Simulation summary

- In4Tl4I3ClBr4 (space group I4mm): LDA (remark: doubtful) electron band mass 0.27 m_e
- GaSc2AlO6 (gallium scandium aluminum oxide) (space group R3): PBE electron band mass 0.61 m_e